α-cristobalite SiO2(101) with 4.9 single silanols per nm², band of the C-H stretch of CH bonded to two C and Ir (mixed with the antisymmetric C-H stretch of CH2 bonded to two C; 5 modes per cell) at the reacting site after the step O-H* + Ir(EtCp)(cod) → O-Ir(cod)* + EtCpH (cod = 1,5-cyclooctadiene), 1.6 nm² cell
functional: rev-vdW-DF2
remark: not checked against measurements; the product may have lower forms
infrared intensity (per cell, field normal to the surface): 15 km/mol